Computed values

| Compound | Case | Functional | Remark | ¹¹⁵In isotropic hyperfine constant [MHz] | Anisotropic ¹¹⁵In hyperfine interaction constant b (A∥ = a + 2b) [MHz] |
|---|---|---|---|---|---|
| bixbyite In2O3 | complex formed by N incorporated on the O sublattice and an In monovacancy, charge 0, spin 1, on the In site with 6 O at a mean 2.19 Å, about C1 symmetry, nucleus: In with 5 O at 2.09 to 2.18 Å, 3.47 Å from the atom with the most spin | DD-PBE0 on HSE06 geometries | the isotropic part lacks core polarization | 10.0 | 2.97 |